DFT results

With optB88-vdW//r²SCAN+rVV10, we obtain for the reaction O-H* + MoF6 → O-MoF5* + HF at a full inhibitor layer of butylphosphonic acid (bound by BuPO3H2 + OH* → PC4H10O3* + H2O; 5.4 per nm²) on a-Al2O3 with an OH site density of 7.2 sites/nm² (in-plane cell area 1.11 nm²) (remark: not checked against measurements; from a constrained structure, not a true saddle; one patch of a glass that a learned potential made; the reference layer relaxed to a lower form; the slab has a lower form) a transition-state energy (relative to the separated reactants) of 4.88 eV, an activation barrier (from the adsorbed state) of 5.37 eV and a shift of the transition-state energy by the inhibitor (inhibited less uninhibited surface, each at its best site) of 5.81 eV. Calculations on a phosphorus dopant on a hafnium site (P_{Hf}) in ordered Hf0.5Zr0.5O2 in Cmmm, No. 65 with r2SCAN meta-GGA yield a distance from the P atom to its nearest neighbour, O (charge +1) of 1.57 Å, a displacement of the P atom from the lattice site (charge +1) of 0.66 Å, a distance from the P atom to its nearest neighbour, O (charge -1) of 1.68 Å and a displacement of the P atom from the lattice site (charge -1) of 0.54 Å. Calculations on TaCl5 adsorbed on a free monolayer of h-BN (coverage 0.74 per nm², intact) with r²SCAN+rVV10 (remark: not checked against measurements) yield an adsorption energy (negative if bound) of -0.46 eV. Calculations on an In atom (neighbours O at 2.09, 2.14, 2.18, 2.19, 2.28 and 2.35 Å; nearest metal Ga at 3.02 Å; 5.27 Å from the defect) at an O vacancy (charge +1; the missing O was bonded to 3 In; nearest metals In at 2.0 Å, In at 2.1 Å, In at 2.5 Å, Ga at 3.4 Å and In at 3.4 Å) in amorphous In-Ga oxide (In:Ga = 1:1) with r2SCAN meta-GGA (remark: a learned potential made the glass; this form is never the stable one in HSE06) yield a net s spin on the atom (in its PAW sphere) of 0.001 electrons, a net p spin on the atom (in its PAW sphere) of 0.000 electrons and a net d spin on the atom (in its PAW sphere) of 0.000 electrons. Calculations on the reaction Si-O + H2 → Si-H + H-O of one molecule with one Si-O bond in fluorosilicate glass (SiOF) with 7 atomic percent fluorine (model composition Si36F8O68) (single typical site: bond length 1.62 Å, Si under attack with 4 O neighbors, departing O with 2 Si neighbors and a bond angle of 142°) with PBE0-D3(BJ) on r²SCAN+rVV10 geometries (remark: barely checked against measurements; the glass is a bond-switching model; probably about 0.2 eV too low, to judge by coupled cluster on molecules) yield a transition-state energy (relative to the free gas and the empty glass) of 2.57 eV and an activation barrier (from the molecule's lowest state beside the bond) of 2.72 eV. Calculations on a surface W atom (bonded to 2 H and 10 W; 0.1 Å above the adsorbate-free surface's top heavy atom) beside intact adsorbed H2 on pristine tungsten (110) substrate (at a coverage of 0.88/nm²) with RPBE ΔSCF on r²SCAN+rVV10 geometries (remark: its lab check passed, but had no case like this; partly dissociated, with a bond stretched by over 18%; at best metastable, as a reacted form is lower) yield a core-level W 4f7/2 binding energy (from the Fermi level, calibrated to one measured line) of 31.02 eV and a core-level W 4f7/2 binding-energy shift (relative to the substrate's own line) of -0.37 eV. Calculations on gaseous MoCp2(OH)2⁺ (doublet, cation of: bis(cyclopentadienyl)dihydroxomolybdenum) with ωB97X-D3(BJ) yield a zero-point energy of 5.460 eV. With r2SCAN meta-GGA, we obtain for an O atom (neighbours Zn at 1.97 Å (which has 4 O), Zn at 2.00 Å (5 O), Ga at 2.03 Å (5 O), In at 2.35 Å (4 O); 3.25 Å from the defect) at an O vacancy holding one H (charge 0; as H on metal; the missing O was bonded to 1 In, 1 Ga and 1 Zn; nearest metals Ga at 1.7 Å, In at 1.8 Å, Zn at 2.1 Å, Ga at 3.5 Å and Zn at 3.6 Å) in amorphous oxide with a metal composition of In:Ga:Zn = 1:4:1 (remark: a learned potential made the glass; it may ionize in a larger cell; this form is never the stable one in HSE06) a net s spin on the atom (in its PAW sphere) of 0.007 electrons and a net p spin on the atom (in its PAW sphere) of 0.048 electrons. Calculations on gaseous NbF5(OH2) (name: aquapentafluoroniobium) with ωB97M-V//ωB97X-D3(BJ) yield a Nb 4d share of the extra electron's orbital in the relaxed anion of 70 %, a F 2p share of the extra electron's orbital in the relaxed anion of 19 %, a share of the extra electron's orbital in the relaxed anion that lies outside the free atoms' occupied shells of 10 % and a root-mean-square radius of the extra electron's orbital in the relaxed anion of 1.3 Å. Calculations on a vacancy of O next to a vacancy of Sc in cubic Sc2O3 in Ia-3 (in its lowest form at each charge) with HSE06 hybrid DFT (remark: not checked against measurements) yield a transition level above valence band (-2/-3) of 5.43 eV, a pressure coefficient of the transition level's height above the valence band (-2/-3) of 15 meV/GPa and a pressure coefficient of the transition level's depth below the conduction band (-2/-3) of -7 meV/GPa. Calculations on a Ta atom (bonded to 5 F, and to Si of the surface) of intact adsorbed TaF5 on bare Si(100), with buckled dimers (p(2×2)) (coverage 0.85 per nm²) with HSE06 ΔSCF on r²SCAN+rVV10 geometries (remark: not checked against measurements; partly dissociated, with a bond stretched by over 18%; less sure, as electrons probably drifted into a level that the hole pulls down; less sure for a transition metal in a compound) yield a core-level Ta 4f7/2 binding-energy shift (relative to Ta bonded to 5 F in gaseous TaF5) of -3.96 eV. Calculations on cyclo[CCCH2CHCHCCH2CH] adsorbed on Rh(111) with optB88-vdW//rev-vdW-DF2 (remark: the same calculation in rev-vdW-DF2 missed its lab check) yield a formation energy (against CH4(g) and H2(g)) of 7.73 eV. With one-shot HSE06 on r²SCAN+rVV10 orbitals and geometries, we obtain for a free-standing (100) film of 8 cation layers cut from tetragonal (P42/nmc) ZrO2 (indexed on a 3.6 × 3.6 × 5.2 Å cell, with 1 HCl taken up on each face per 37 Å² cell) (remark: not checked against measurements; rough, as the bare film leaves this phase) an energy change from the bare film (per HCl taken up, negative if favorable) of -1.651 eV. Calculations on adsorbed Ir(CH2CHCH) on Al/Ir-terminated IrAl(110) with rev-vdW-DF2 yield a net Bader charge on the adsorbate of -0.94 e, a work function change on adsorption (one adsorbate per 1.02 nm²) of -0.55 eV and a highest harmonic wavenumber of the adsorbate of 3101 cm-1. With r²SCAN+rVV10//rev-vdW-DF2, we obtain for the conversion of adsorbed MoOCl4 and adsorbed SiH3 into adsorbed MoOCl3 and adsorbed SiH3Cl on Si-terminated Mo5Si3(110) (remark: this method puts whole depositions too far uphill; a bond is so stretched that an adsorbate may be little more than its pieces) a reaction energy (each species adsorbed separately) of -0.37 eV. With HSE06 hybrid DFT, we obtain for Sb on N's site in beta-Si3N4 in P63/m (charge +1, spin 1/2, on the N site with 3 Si at a mean 1.74 Å, about Cs symmetry, nucleus: Sb with 3 Si at 2.41 to 2.61 Å and 2 N at 2.69 Å, part of the defect and with the most spin) (remark: this charge is never the stable one; the isotropic part lacks core polarization) an isotropic ¹²¹Sb hyperfine coupling a of 0.97 MHz and an axial ¹²¹Sb hyperfine coupling b (A∥ = a + 2b) of 366 MHz.